DFT results

La<sub>4</sub>GaSn<sub>3</sub> intermetallic (space group Pmm2, No. 25), Pb dopant on a Sn site (PbSn) (site 2 of 3), 1/12 substitution by TM (remark: doubtful: it includes the strain energy of another functional's geometry) -> substitutional energy 0.62 eV
V10Ge7 (space group P-31m), Al substituting for Ge (6-fold site), 14.3% Al by optPBE-vdW -> electronic density of states near the Fermi level (within about 0.4 eV) 0.792 states/eV per atom
Ca<sub>4</sub>Cu intermetallic (space group Pm-3m, No. 221), Au dopant on a Cu site (AuCu), 1/8 substitution by HSE06 (remark: doubtful) -> electronic density of states near the Fermi level (within about 0.4 eV) 0.803 states/eV per atom
Ga<sub>4</sub>InP<sub>2</sub>Sb<sub>3</sub> (space group R3m, No. 160), neutral missing Sb atom (VSb) (site 1 of 3), periodic cell with 30 atoms by MS0 -> electronic density of states near the Fermi level (within about 0.4 eV) 0.198 states/eV per atom
Ta<sub>4</sub>Nb intermetallic (space group I4/m, No. 87), (001) surface plane, 9.8 Å slab by HISS (remark: doubtful: it includes the strain energy of another functional's geometry) -> E<sub>surf</sub> 2.66 J m⁻²
3C-SiC (space group F-43m, No. 216), Fe dopant on a Si site (FeSi), 1/27 substitution by GFN1-xTB (tight binding) -> computed gap between the highest occupied and lowest unoccupied levels 0.635 eV
Cu<sub>2</sub>MgSiS<sub>4</sub> (space group Pmn2<sub>1</sub>, No. 31), W dopant on a Cu site (WCu), 1/8 substitution by optB86b-vdW -> net spin magnetic moment per cell 0.998 Bohr magnetons, highest spin moment of any atom 0.584 Bohr magnetons
TeSe<sub>2</sub> (space group C2, No. 5), freestanding sheet, 3-layer by rVV10 (remark: doubtful) -> CBM effective mass 0.37 m0
manganese gallium selenide (Mn<sub>2</sub>Ga<sub>2</sub>Se<sub>5</sub>) (space group P-3m1, No. 164) by LDA (remark: not the ground state; doubtful) -> spin polarization ratio near the Fermi energy -4.97 %
magnesium lutetium titanium oxide (MgLu<sub>2</sub>TiO<sub>6</sub>) (space group P2<sub>1</sub>/c, No. 14), (010) surface plane, 8.3 Å slab by HSE03 -> ionization energy 6.81 eV
zirconium selenide (Zr<sub>3</sub>Se<sub>2</sub>) (space group I4/mmm, No. 139), (100) surface plane, 7.3 Å slab by r2SCAN+SOC (remark: doubtful: it includes the strain energy of another functional's geometry) -> E<sub>surf</sub> 1.64 J m⁻²
tantalum zinc gallium carbide (Ta<sub>4</sub>ZnGaC<sub>2</sub>) (space group P-6m2, No. 187), Ge dopant on a Ga site (GeGa), 1/4 substitution by HSE06 (remark: doubtful) -> substitutional energy 0.32 eV
MoRh<sub>2</sub>Co intermetallic (space group Pmm2, No. 25) by PBEsol -> electronic density of states near the Fermi level (within about 0.4 eV) 1.008 states/eV per atom, spin polarization ratio near the Fermi energy 0.07 %, highest spin moment of any atom 0.585 Bohr magnetons
CrClBr2 (space group C2/m) by rev-vdW-DF2 -> total magnetic moment per atom 0.75 μB per atom
Sc6Te3SeS2 (space group C2/m) by vdW-DF3-opt2 -> electronic density of states near the Fermi level (within about 0.4 eV) 0.515 states/eV per atom
beryllium thallium chloride (BeTlCl<sub>3</sub>) (space group C2/m, No. 12), (110) surface plane, 13.6 Å slab by PET-OMat-S (machine-learned potential) -> E<sub>surf</sub> 0.07 J m⁻²
Co<sub>2</sub>Ni<sub>2</sub>Ru<sub>3</sub> intermetallic (space group Cm, No. 8) by r²SCAN (remark: doubtful) -> average volume per atom 12.3 Å^3/atom
gallium tantalum niobium oxide (Ga<sub>4</sub>Ta<sub>3</sub>NbO<sub>16</sub>) (space group C2, No. 5) by PBEsol (remark: doubtful) -> hole eff. mass (directional harmonic avg.) 2.082 m0
zirconium vanadium selenide (Zr<sub>3</sub>VSe<sub>8</sub>) (space group R-3m, No. 166) by rVV10 (remark: without LO-TO splitting) -> highest optical phonon frequency at Γ 250 1/cm
Ti<sub>2</sub>TaBi intermetallic (space group P4/mmm, No. 123), (110) surface plane, 12.3 Å slab by r²SCAN -> electronic density of states near the Fermi level (within about 0.2 eV) 0.808 states/eV per atom
Y5PtTe4 (space group Fmmm), Lu substituting for Y (next to 6 Te), 1 in 15 by r²SCAN (remark: doubtful: the cell, or its vacuum, may be too small for this result) -> doped-site bond distance d<sub>avg</sub>, averaged over the 6 nearest neighbours 3.063 angstrom
CoV intermetallic (space group Pm-3m, No. 221) by rev-vdW-DF2 -> electronic density of states near the Fermi level (within about 0.2 eV) 1.113 states/eV per atom, mean magnitude of the group velocity on the Fermi surface 2.559 10⁵ m/s, spin polarization ratio near the Fermi energy 67.60 %, highest spin moment of any atom 1.185 Bohr magnetons
MgNiZn<sub>11</sub> intermetallic (space group P-1, No. 2) by r²SCAN -> electronic density of states near the Fermi level (within about 0.4 eV) 0.301 states/eV per atom
Pd<sub>2</sub>AuAg<sub>2</sub>In<sub>2</sub> intermetallic (space group C2/m, No. 12), (100) surface plane, 13.7 Å slab by PBEsol -> E<sub>surf</sub> 1.13 J m⁻²